First-principles data

[HSE06] cubic yttria (Ia3̄), As on the O site (remark: the host's gap may be too narrow; not checked against measurements): E(+1/+3) - E_VBM = 2.12 eV, E_CBM - E(+1/+3) = 3.53 eV, E(-1/+1) - E_VBM = 3.46 eV, E_CBM - E(-1/+1) = 2.19 eV
[HSE06 on r2SCAN geometries] low-density amorphous InGaZnO₄ (5.24 g/cm³), O atom (of a hydroxyl; neighbours In at 2.14 Å (which has 6 O), In at 2.17 Å (5 O); H at 0.967 Å; 0.97 Å from the defect) at interstitial H (charge +1; as a hydroxyl; nearest metals In at 2.6 Å, In at 2.7 Å, Ga at 3.0 Å, Ga at 3.1 Å and Zn at 3.1 Å) (remark: such values missed their lab check; a learned potential made the glass): C_Q (e²qQ/h) of ¹⁷O = -7.13 MHz, quadrupolar asymmetry parameter ηQ = 0.20
[ωB97X-D3(BJ)] gaseous Mo(CO)4(PMe3)⁻, doublet, anion of: tetracarbonyl(trimethylphosphine)molybdenum: max. Hirshfeld spin population per carbonyl ligand = 0.25, Hirshfeld α − β electron population of the P(CH₃)₃ ligand = 0.08
[r2SCAN] a-InGaO (In:Ga = 3:1), O atom (bonded to 2 In and 1 Ga; 2.96 Å from the defect) at interstitial H (charge -1; as a hydroxyl; nearest metals In at 2.6 Å, Ga at 2.6 Å, In at 2.8 Å, In at 2.8 Å and In at 3.1 Å) (remark: such values missed their lab check; a learned potential made the glass; it may ionize in a larger cell; metals trap two of the electrons, and in HSE06 such forms are almost never as stable as charge +1; includes a lasting rearrangement of the glass; the sign means little, as η is near 1): C_Q (e²qQ/h) of ¹⁷O = -3.68 MHz, quadrupolar asymmetry parameter ηQ = 0.94
[r2SCAN] IrAl₃ (P6₃/mmc), Al-site vacancy (remark: this method missed its lab check on diffusion in compounds; the crystal distorts easily, so it may depend on the cell): basal-plane migration energy = 0.03 eV, migration barrier along c = 0.67 eV
[ωB97M-V//ωB97X-D3(BJ)] the gas-phase oxidative addition Rh(EtCp) + NH3 → RhH(EtCp)(NH2) (remark: this method missed its lab check on transition metals' reaction enthalpies): enthalpy change of the reaction at 298 K = -110.9 kJ mol⁻¹, Gibbs free energy change for the reaction at 100 °C and 1 bar = -47.3 kJ mol⁻¹, Gibbs free energy change for the reaction at 200 °C and 1 bar = -30.2 kJ mol⁻¹, Gibbs free energy change for the reaction at 300 °C and 1 bar = -13.2 kJ mol⁻¹, Gibbs free energy change for the reaction at 400 °C and 1 bar = 3.6 kJ mol⁻¹
[r2SCAN-D4/SMD//B3LYP-D4] the aqueous cleavage of the Si-O bond of SiF-O at a corner of the cage Si4O6, whose other corners bear H (a cluster model of SiO2) by HF with H3O⁺, 3 further explicit waters, etchant at 1 mol/L, its parts already together, associative path (remark: this method missed its lab check; the change with temperature is unreliable): log10 k (Eyring, per bond, k in s⁻¹, 80 °C, 1 M preassociated etchant) = 4.9
[PBE0-D3(BJ)//ωB97X-D3(BJ)] fragmentation of gaseous SbO(OH) into SbO and OH⁻ upon electron capture (remark: not checked against measurements): thermodynamic energy threshold E_thr at 0 K = 2.01 eV
[HSE06] monoclinic zirconium dioxide, F on the O site complexed with H in an interstitial position, charge +1, spin 1/2, on the O site with 3 Zr at a mean 2.09 Å, about C1 symmetry, nucleus: Zr with 7 O at 2.07 to 2.31 Å, 3.31 Å from the atom with the most spin (remark: hardly checked against measurements for such a metal; this charge is never the stable one; much of the isotropic part may be the PAW potential's error; the isotropic part is numerically unsure by about 3 MHz; the orbital term is left out, and may be large; the isotropic part lacks core polarization): isotropic hyperfine parameter a for zirconium-91 = 9.65 MHz
[rev-vdW-DF2] Mo–I bond cleavage in adsorbed MoI on Mo(321), leaving Mo* and I* (remark: this method missed its lab check): activation energy from the adsorbed reactant = 0.20 eV
[HSE06] 4H-SiC (P63mc), interstitial Fe, 4H polytype, charge -1, spin 1/2, about C1 symmetry, nucleus: Si with 4 C at 1.87 to 1.95 Å and 1 Fe at 2.25 Å, 2.25 Å from the atom with the most spin (remark: the isotropic part lacks core polarization): ²⁹Si a_iso = 10.8 MHz, anisotropic ²⁹Si hyperfine constant b (A∥ = a + 2b) = -1.15 MHz
[PBE0-D3(BJ)/SMD//B3LYP-D4 with no outer waters and a literature proton hydration energy] uptake of Cl⁻ and H⁺ by [Sn(OH)₆]²⁻ in water to form [SnCl(OH)₅]²⁻ with loss of H₂O (remark: not checked against measurements, and ωB97M-V/SMD's mean absolute error on binding constants is 8.1 log units): log K value for the reaction at 25 °C = 16.4